delta-WN (space group P-6m2, hexagonal) was studied in HSE06 (remark: without LO-TO splitting), where its maximum zone-center phonon frequency (no LO-TO splitting) equals 502 cm-1.

HfTiSe2Te2 (space group Pm) was studied in r²SCAN+D3(BJ) (remark: without LO-TO splitting), where its maximum zone-center phonon frequency (no LO-TO splitting) equals 271 cm-1.

TiTa2VC2 (space group Pm, monoclinic) was studied in PET-OMAD-S (machine-learned potential) (remark: without LO-TO splitting), where its maximum zone-center phonon frequency (no LO-TO splitting) equals 729 cm-1.

Y2S2Se (space group Immm, orthorhombic) was studied in PBEsol (remark: without LO-TO splitting), where its maximum zone-center phonon frequency (no LO-TO splitting) equals 306 cm-1.

Within PBEsol, Ca3Sn2PbS6 (space group C2/m, monoclinic) (remark: without LO-TO splitting) is found to have a maximum zone-center phonon frequency (no LO-TO splitting) of 232 cm-1.

Within r²SCAN+rVV10, MoTeS4 (space group P2/m, monoclinic) (+3% biaxial strain in (100), no Poisson relaxation) (remark: without LO-TO splitting) is found to have a maximum zone-center phonon frequency (no LO-TO splitting) of 298 cm-1.

YGaAl2N4 (space group Pmm2, orthorhombic) (+1.2% uniaxial strain parallel to [010]) was studied in HSE06 (remark: without LO-TO splitting), where its maximum zone-center phonon frequency (no LO-TO splitting) equals 732 cm-1.

B8 MgTe was studied in r²SCAN (remark: without LO-TO splitting), where its maximum zone-center phonon frequency (no LO-TO splitting) equals 308 cm-1.